Formula; Space group; Case; Theory; Remark; Result
Ba1 Ge1 Pd1 Si2; #107; -; DFT-r2SCAN; -; DOS within ~0.4 eV of E_F 0.322 states/eV per atom
ilmenite-type CuVO3; R-3; -; DFT-r2SCAN; -; "computed max. energy gap near E_F 0.715 eV; computed energy gap between occupied and unoccupied states 0.715 eV"
Hf2FeIn; P4/mmm; -; HISS; -; computed band-gap energy 0.00 eV
Ag4 S6 Se1 Te1; #1; -; MS1; doubtful: it includes the strain energy of another functional's geometry; ΔE_f 0.04 eV per atom
kotulskite (PdTe); P63/mmc; V substituting for Pd, 1 in 16; DFT-r2SCAN; -; substitutional energy -0.14 eV
Ca1 Rh3 Sn2; #183; Ta dopant on a Ca site (Ta_Ca), substitution level 1/6; MS-PBEl; doubtful: it includes the strain energy of another functional's geometry; substitutional energy 1.90 eV
CoC4N2H4Cl2; -; neutral N-on-C antisite defect (N_C) in a sheet, 26-atom supercell, elemental reference states; DFT (LDA); doubtful: it includes the strain energy of another functional's geometry; ΔE_f -0.14 eV
Pt1 Rh1 Sc1 Y1; #99; neutral missing Pt atom (v_Pt), 32-atom supercell, elemental reference states; SevenNet-0 (machine-learned potential); -; ΔE_f 2.35 eV
Ce1 Co1 Ge1 H1; #129; (100) slab, 9.9-Å-thick slab; DFT-r2SCAN; -; conduction band minimum below the vacuum level 3.31 eV
Hf2 Rh4 Sc1 Zn1; #166; (10-10) slab, 3.9-Å-thick slab; DFT-r2SCAN; -; surface formation energy 2.05 J/m2
In6Te2Se3S; P3m1; Pb substituting for In (site 6 of 6), 1 in 18; r²SCAN+D3(BJ); -; "unit cell dimension a 4.109 Å; length of lattice vector c 25.67 Å; doped-site bond distance d_avg, averaged over the 4 nearest neighbours 2.963 Å; relative change in volume per atom 0.979 %"
Pd3Au3Cu2; Immm; (100) surface, 5.9 Å film; HSE12; doubtful: it includes the strain energy of another functional's geometry; surface formation energy 1.38 J/m2